First-principles data

rhombohedral Ga2O3 (R-3c), corundum phase, under uniaxial tensile stress in the [2-1-10] direction
functional: DFT-PBEsol
remark: not checked against measurements; in r2SCAN an instability sets in before the peak
engineering tensile strain at peak stress: 11.9 %

NiSi2 (Fm-3m), fluorite-type structure, in tension along [110], other stresses relaxed
functional: DFT-PBEsol
remark: not checked against measurements; in r2SCAN an instability sets in before the peak
engineering tensile strain at peak stress: 22.5 %

hexagonal ZnS (P6_3mc), wurtzite, uniaxial tension along [0001], all other stress components relaxed
functional: DFT-r2SCAN
remark: not checked against measurements
engineering tensile strain at peak stress: 13.3 %

hexagonal BN (P6_3mc), wurtzite, uniaxial tension along [10-10], all other stress components relaxed
functional: DFT-r2SCAN
remark: not checked against measurements
engineering tensile strain at peak stress: 11.2 %

orthorhombic HfSi2 (Cmcm), C49 phase (c < a < b setting), uniaxial tension along [010], lateral stresses relaxed
functional: RPBE
remark: not checked against measurements
engineering tensile strain at peak stress: 20 %

cubic GaN (F-43m), tensile loading in the [111] direction, uniaxial stress state
functional: DFT-r2SCAN
remark: not checked against measurements
engineering tensile strain at peak stress: 13.6 %